DFT results

Calculations on Mg4Ti2O3N3 (P-3m1) with r²SCAN yield a net magnetic moment of 0.00 μB per atom.
With r²SCAN, we obtain for monoclinic RuAsTe (P2$_{1}$/c, No. 14) a net magnetic moment of 0.00 μB per atom.
With r²SCAN, we obtain for orthorhombic TiNb$_{2}$Ga (Ama2, No. 40) (remark: the magnetic order is undecided) a net magnetic moment of 0.15 μB per atom.
Calculations on triclinic HfMo$_{6}$S$_{8}$ (P-1, No. 2) with r²SCAN yield a net magnetic moment of 0.00 μB per atom.
Calculations on orthorhombic Cs$_{4}$OAt$_{2}$ (Pbam, No. 55) with r²SCAN+rVV10 yield a net magnetic moment of 0.00 μB per atom.
Calculations on Cu2FeGeS4 (I-42m) with r²SCAN+U yield a net magnetic moment of 0.00 μB per atom.
Calculations on trigonal tin monoxide (SnO) (P31c, No. 159) with r²SCAN+rVV10 yield a net magnetic moment of 0.00 μB per atom.
With r²SCAN+U, we obtain for MnO (I-4m2) a net magnetic moment of 0.00 μB per atom.
With r²SCAN+rVV10, we obtain for cubic V$_{6}$SiAs (F4$_{1}$32, No. 210) a net magnetic moment of 0.00 μB per atom.
With r²SCAN, we obtain for tetragonal Sr$_{2}$Rh (I4/mcm, No. 140) a net magnetic moment of 0.00 μB per atom.
Calculations on orthorhombic RhGa$_{3}$ (Cmcm, No. 63) with r²SCAN yield a net magnetic moment of 0.00 μB per atom.
With r²SCAN, we obtain for Sc6Os6Ge4BAs (P-62m) a net magnetic moment of 0.00 μB per atom.
With r²SCAN, we obtain for SrLa2C6 (P21/c) a net magnetic moment of 0.00 μB per atom.
With HSE, we obtain for Te2O5 (P21212) a net magnetic moment of 0.00 μB per atom.
Calculations on monoclinic CaTiGeO$_{5}$ (C2/c, No. 15) with HSE06+D3 yield a net magnetic moment of 0.00 μB per atom.
Calculations on Pd5Cu5B2 (F-43m) with r²SCAN yield a net magnetic moment of 0.00 μB per atom.
With r²SCAN+rVV10, we obtain for triclinic Ga$_{8}$Bi$_{3}$Sb$_{5}$ (P1, No. 1) a net magnetic moment of 0.00 μB per atom.
Calculations on LaC2 (Immm) with rev-vdW-DF2 yield a net magnetic moment of 0.00 μB per atom.
With r²SCAN+U, we obtain for tetragonal K$_{4}$NaGaV$_{4}$O$_{14}$ (P-4, No. 81) a net magnetic moment of 0.00 μB per atom.
Calculations on orthorhombic BeSi$_{4}$O$_{9}$ (Cccm, No. 66) with HSE yield a net magnetic moment of 0.00 μB per atom.
Calculations on LuAgMgTe3 (P63mc) with r²SCAN yield a net magnetic moment of 0.00 μB per atom.
Calculations on 1T-NbS2 (P-3m1) with rev-vdW-DF2 yield a net magnetic moment of 0.00 μB per atom.
Calculations on HgS (Pnma) with r²SCAN+rVV10 yield a net magnetic moment of 0.00 μB per atom.
Calculations on monoclinic Pb$_{2}$YRuO$_{6}$ (C2/m, No. 12) with r²SCAN yield a net magnetic moment of 0.00 μB per atom.